TaTiPtSe6 in Cm, at 1 GPa
functional: r2SCAN+rVV10
d_max from Ti to its first coordination shell: 2.622 angstrom
relative volume variation: -2.840 %

CuMo8 in I4/mmm, using the TiMo8 cell parameters
functional: DFT-PBEsol
single-crystal elastic constant C33: 410.0 GPa
single-crystal elastic constant C44: 87.00 GPa
Hill-averaged Poisson ratio: 0.346
longitudinal sound speed in the polycrystalline material: 5.851 km s⁻¹
transverse acoustic velocity vT in polycrystalline form: 2.835 km s⁻¹
Debye characteristic temperature from elastic data: 382.1 K

Ir2NiCu2Al5 in Cm
functional: MACE-MPA-0 (machine-learned potential)
volume: 14.6 Å^3/atom

Mg5ZnSe5Te in P3
functional: PET-OMat-S (machine-learned potential)
volume: 27.5 Å^3/atom